Simulation summary

WCl$_6$ on unpassivated RuAl(110), coverage 1.00 per nm², reacted: split into WCl4 (on Al and Ru) and 2 × Cl (on Al and Ru), 2 W-Cl bonds opened
functional: r2SCAN+rVV10
remark: this method missed its lab check; other products may be lower
reactive adsorption energy relative to the gas-phase molecule (negative = exothermic): -6.42 eV

O$_3$ on α-cristobalite SiO$_2$(101) with 4.9 Si-CH$_3$/nm², coverage 0.61 per nm², reacted: CH3O3 (with CH3 from the surface, on Si)
functional: r2SCAN+rVV10
remark: not checked against measurements; other products may be lower
reactive adsorption energy relative to the gas-phase molecule (negative = exothermic): -2.92 eV

CF$_3$ on Ru(0001) with every fcc hollow filled by H, coverage 0.99 per nm², reacted: CHF3 (with H from the surface, unbound)
functional: rev-vdW-DF2
remark: not checked against measurements; other products may be lower
reactive adsorption energy relative to the gas-phase molecule (negative = exothermic): -2.04 eV

HBr adsorbed on hydroxylated monoclinic ZrO2(-111), with 4.5 bridging OH per nm², coverage 0.75 per nm², reacted: split into Br (on Zr) and H (on O), 1 Br-H bond opened
functional: r2SCAN+rVV10
remark: not checked against measurements; other products may be lower
reactive adsorption energy relative to the gas-phase molecule (negative = exothermic): -1.92 eV

SiH$_4$ on the bare surface of amorphous InGaZnO$_4$, coverage 0.86 per nm², reacted: split into SiH3 (on O) and H (on Ga), 1 Si-H bond opened
functional: r2SCAN+rVV10
remark: not checked against measurements; one small patch, and a learned potential made the glass; other products may be lower
reactive adsorption energy relative to the gas-phase molecule (negative = exothermic): -2.08 eV

Hf(NEtMe)4 adsorbed on amorphous HfO2 with 6.7 OH per nm², coverage 0.42 per nm², reacted: HfC12H33N4 (with H from the surface, on O)
functional: RPBE-D3//r2SCAN+rVV10
remark: not checked against measurements; one small patch, and a learned potential made the glass; other products may be lower
reactive adsorption energy relative to the gas-phase molecule (negative = exothermic): -2.26 eV

adsorption structure of SiH$_3$(NiPr$_2$) on bare, non-hydroxylated β-Ga$_2$O$_3$(010), coverage 0.73 per nm², reacted: split into SiC6H16N (on Ga and O) and H (on Ga), 1 Si-H bond opened
functional: rev-vdW-DF2//r2SCAN+rVV10
remark: not checked against measurements; the surface is metastable, as it has a lower form; other products may be lower
reactive adsorption energy relative to the gas-phase molecule (negative = exothermic): -3.21 eV

SiH$_2$Cl$_2$ adsorbed on the clean Cu(100) surface, coverage 0.99 per nm², reacted: split into SiH2Cl (on Cu) and Cl (on Cu), 1 Si-Cl bond opened
functional: rev-vdW-DF2
remark: the same calculation in r2SCAN+rVV10 missed its lab check; other products may be lower
reactive adsorption energy relative to the gas-phase molecule (negative = exothermic): -1.27 eV